Computed values

DFT (r2SCAN) gives YRu4Ge2 [P42/mnm] (remark: the magnetic order is undecided) a net magnetic moment μ of 0.05 Bohr magnetons per atom.
r²SCAN+rVV10 predicts that Mg3GeTe [P4/nmm] has a net magnetic moment μ of 0.00 Bohr magnetons per atom.
r²SCAN+rVV10 gives tetragonal BiO2 [P4/m] a net magnetic moment μ of 0.00 Bohr magnetons per atom.
DFT (r2SCAN) predicts that Mo24Se31 [R3] has a net magnetic moment μ of 0.00 Bohr magnetons per atom.
r²SCAN+D4 gives BiAsS3 [P21/c] a net magnetic moment μ of 0.00 Bohr magnetons per atom.
DFT (r2SCAN) gives Ba2ZnPoO6 [Fm-3m] a net magnetic moment μ of 0.00 Bohr magnetons per atom.
hybrid DFT (HSE06) gives AlP [Pm-3n] a net magnetic moment μ of 0.00 Bohr magnetons per atom.
r²SCAN+rVV10 gives rhombohedral CaGeSi [R-3m] a net magnetic moment μ of 0.00 Bohr magnetons per atom.
HSEsol predicts that BaZrN2 [P4/nmm] has a net magnetic moment μ of 0.00 Bohr magnetons per atom.
DFT (r2SCAN) predicts that trigonal Ba12Zr9Mo2O36 [P-3m1] has a net magnetic moment μ of 0.00 Bohr magnetons per atom.
DFT (PBEsol) predicts that trigonal CsSc3Te4 [P-3m1] has a net magnetic moment μ of 0.00 Bohr magnetons per atom.
DFT (r2SCAN) predicts that rhombohedral ScTa12As8S8 [R3m] has a net magnetic moment μ of 0.00 Bohr magnetons per atom.